Simulation summary

an O vacancy with added NH near the interface of amorphous SiO2 on amorphous InGaZnO4 (model 2), 1.3 Å into the amorphous InGaZnO4 from interface 2
functional: HISS
remark: one site in one model; includes a wider rearrangement of the stack; an unsure charge correction; its depth differs with its charge; the same calculation in HSE06 missed its lab check
transition level above valence band of amorphous InGaZnO4 (+3/+2): 1.97 eV